Computed values

Q: What does GLLB-SC give for tetragonal cadmium(II) telluride (space group #136) (+2.25% shear strain between [001] and [110])?
A: The harmonic mean of the directional hole effective masses is 0.251 m_e.
As measured, unstrained CdTe (zincblende, F-43m) has a hole mass of 0.66 m_e (77 K).

Task: estimate the PBEsol result for monoclinic Tl₂HfCl₄Br₂ (space group #12).
Answer: harmonic mean of the directional hole effective masses 1.314 m_e

Task: estimate the LDA (VWN) result for cubic Na₉PTe₃ (space group #221) (remark: doubtful).
Answer: harmonic mean of the directional hole effective masses 1.011 m_e

Task: estimate the LDA result for orthorhombic calcium zirconium selenide (space group #62) (remark: doubtful: the gap is so narrow that the bands may be inverted).
Answer: harmonic mean of the directional hole effective masses 0.610 m_e

Task: estimate the revTPSS result for orthorhombic ordered Mg₀.₄Zn₀.₆O (space group #44) (remark: doubtful).
Answer: harmonic mean of the directional hole effective masses 0.758 m_e

Q: What does PBEsol give for monoclinic Sr₂Pb₂Mg₂P₂BiSb (space group #8) (on the lattice of Sr2Ca2Mg2P2BiSb)?
A: The harmonic mean of the directional hole effective masses is 0.408 m_e.

Task: estimate the LAK result for monoclinic scandium orthotantalate (space group #4) (+4.5% shear strain between [100] and [010]) (remark: doubtful).
Answer: harmonic mean of the directional hole effective masses 3.126 m_e

Task: estimate the LDA result for orthorhombic C₂HCl₅ (space group #62) (+2.4% uniaxial strain along [001]).
Answer: harmonic mean of the directional hole effective masses 3.907 m_e

Task: estimate the TPSS result for tetragonal NaCu₂InTiSe₄ (space group #111) (remark: doubtful).
Answer: harmonic mean of the directional hole effective masses 0.822 m_e

Q: What does rSCAN give for orthorhombic ordered MgSe₀.₅S₀.₅ (space group #26)?
A: The harmonic mean of the directional hole effective masses is 1.021 m_e and the median optical transition energy is 7.196 eV.

Task: estimate the PBEsol result for tetragonal BeCN₂ (space group #122).
Answer: harmonic mean of the directional hole effective masses 1.645 m_e

Task: estimate the r2SCAN result for tetragonal Cu₂GaAlS₄ (space group #82).
Answer: harmonic mean of the directional hole effective masses 0.666 m_e